Simulation summary

tetragonal VPt₇Ge₂ (space group I4/mmm)
functional: MS-B86bl
net spin moment: 0.13 Bohr magnetons per atom